Calculated properties

* H–Ge(100)(2×1) with one Ge–H bond per dimer atom, band of the Ge-H stretch of GeH bonded to three Ge (4 modes per cell) at the reacting site after the step Ge-H* + Hf(NEtMe)4 → Ge-Hf(NEtMe)3* + HNEtMe, simulation cell of 1.3 nm²: rev-vdW-DF2 (remark: not checked against measurements; the product may have lower forms) infrared intensity (per cell, field normal to the surface) 76 km/mol
* β-Si3N4(0001) with 6.0 NH2 and 6.0 NH per nm², band of the bend of NH bonded to two Si (the 2nd highest in wavenumber of 3 such; one mode per cell) at the reacting site after the step N-H* + SiMe3Cl → N-SiMe2Cl* + CH4, 1.5 nm² cell: HSE06-D3(BJ) (remark: not checked against measurements; the product may have lower forms) infrared intensity (per cell, field normal to the surface) 0.7 km/mol
* amorphous SiO₂ surface carrying 4.1 × 10¹⁴ OH/cm², band of the O-H stretch of hydrogen-bonded OH bonded to Si (one mode per cell) at the reacting site before the step O-H* + O-Hf(NEtMe)3* → (O)2Hf(NEtMe)2* + HNEtMe (earlier: Hf(NEtMe)4 binds at O-H and loses NEtMe as HNEtMe), simulation cell of 1.5 nm²: GGA-PBEsol (remark: not checked against measurements; one small patch, and a learned potential made the glass) infrared intensity (per cell, field normal to the surface) 730 km/mol
* otherwise H-covered Si(110), band of the Si-H stretch of SiH bonded to Ge and two Si (one mode per cell) at the reacting site after the step SiH4(g) → SiH3* + H* (at two bonded surface atoms (bare Ge and bare Ge)), 1.3 nm² cell: r2SCAN+rVV10 (remark: not checked against measurements; this method's intensities are noisy on Si and Ge, and weak ones by twofold or more; the product may have lower forms) infrared intensity (per cell, field normal to the surface) 7.7 km/mol
* hydroxylated α-Al₂O₃(0001) surface with 15.3 bridging OH groups per nm², band of the bend of OH bonded to two Al and Mo (the 3rd highest in wavenumber of 4 such; one mode per cell) at the reacting site after the step O-H* + MoOCl4 → O-MoOCl3* + HCl, simulation cell of 1.4 nm²: GGA-PBEsol (remark: not checked against measurements; the product may have lower forms; rough, from few k-points) infrared intensity (per cell, summed over both in-plane directions) 310 km/mol
* clean (0001) surface of ruthenium, band of the skeletal bend at C bonded to two C and N (mixed with the skeletal bend at CH bonded to two C and Ru; the highest in wavenumber of 3 such; one mode per cell) at the reacting site after the step aniline → NHPh* + H* (aniline dissociates at a bond to H), simulation cell of 1.0 nm²: GGA-PBEsol (remark: not checked against measurements; the product may have lower forms) infrared intensity (per cell, field normal to the surface) 0.3 km/mol
* clean AlN(10-10), band of the wag of NH2 bonded to Al and N (one mode per cell) at the reacting site after the step N2H4(g) → N2H3* + H* (at two bonded surface atoms (bare Al and bare N)), simulation cell of 1.2 nm²: GGA-PBEsol (remark: not checked against measurements; the product may have lower forms; rough, from few k-points) infrared intensity (per cell, summed over both in-plane directions) 55 km/mol
* fluorinated bixbyite In2O3(111), with 10.1 F per nm², band of the In-F stretch of F bonded to In (one mode per cell), simulation cell of 1.8 nm²: GGA-PBEsol (remark: not checked against measurements; one of several forms of this termination; noisy force constants; rough, from few k-points) infrared intensity (per cell, summed over both in-plane directions) 22 km/mol